r2SCAN ΔSCF predicts that a defect pair of Na incorporated on the Zn sublattice and Si incorporated on the Zn sublattice (Na_Zn–Si_Zn) in OZn (charge +1, atom: Na with 4 O at 2.16 to 2.26 Å, part of the defect) (remark: such values missed their lab check, which had only other elements) has a Na 1s XPS chemical shift vs. Na on the Zn site (q = -1) of 1.06 eV, an initial-state contribution to the Na 1s core-level shift relative to substitutional Na on the Zn site in charge state -1 of 1.02 eV and a final-state screening term in ΔE_B(Na 1s) relative to Na_Zn(q = -1) of 0.04 eV.

PBEsol ΔSCF on r2SCAN geometries predicts that Al on Si's site next to interstitial Na in diamond cubic Si [Fd-3m] (charge 0, atom: Na with 1 Al at 2.53 Å and 9 Si at 2.53 to 2.79 Å, part of the defect) (remark: such values missed their lab check, which had only other elements; one k-point can split like atoms by about 0.3 eV) has a Na 1s BE shift referenced to the Na_i defect with charge +1 of -0.46 eV.